Calculated properties

* MgNiO3 (R-3): RPA@r2SCAN E_form -1.66 eV per atom
* Sr2WAgO6 (C2/m), Ca substituting for Sr, 1 in 6: HSE06 (remark: doubtful: the cells may differ in a second way, such as a distortion that only some of them made, so their differences needn't come from the stated change) ΔE_sub -0.35 eV
* Au13Ag3 (Amm2), neutral Au vacancy (site 1 of 7), 32-atom cell: r²SCAN mean density of states in a window of roughly ±0.4 eV centred on EF 0.257 states/eV per atom
* Hf5TaC2 (P3m1), neutral O interstitial, 32-atom cell: r²SCAN mean density of states in a window of roughly ±0.4 eV centred on EF 0.590 states/eV per atom
* Mg4Ag3 (R-3), neutral V_Ag defect, 28-atom supercell: r²SCAN displacement d_max of the most displaced host atom 0.200 Å
* Rb2CdZn2S4 (C2/m), neutral V_Zn defect, 36-atom supercell: r²SCAN average outward movement of the atoms coordinating the defect site 0.177 Å, displacement d_max of the most displaced host atom 0.445 Å
* Mg8LaSb6 (R-3), Bi_Sb defect, 1-in-12 replacement: r²SCAN lattice parameter a 8.101 Å, lattice parameter c 21.96 Å, average nearest-neighbor distance at the 7-coordinate dopant site 3.064 Å, atomic volume change ΔΩ/Ω0 0.524 %
* HfAuCuIn, (110) surface slab, ~9 Å thick, outermost Cu replaced by Ni: HSE06 mean density of states in a window of roughly ±0.2 eV centred on EF 0.489 states/eV per atom
* CsNaCuP (P2_1/m): PBEsol (remark: doubtful) average ε∞ 8.293, long-wavelength refractive index n∞ averaged over polarisation directions 2.880
* AgZn2BO4 (100) surface (I-42m), 11.8 Å thick film: r²SCAN CBM depth below vacuum 5.58 eV
* TiWCu, (100) surface slab, roughly 8 angstroms thick, using the ordered phase's crystallographic axes, outermost copper atoms replaced by nickel: N12 mean density of states in a window of roughly ±0.2 eV centred on EF 1.000 states/eV per atom
* ScPdSi (11-20) surface (P-6m2), 4.2 Å thick film: HSE06 electron work function 3.90 eV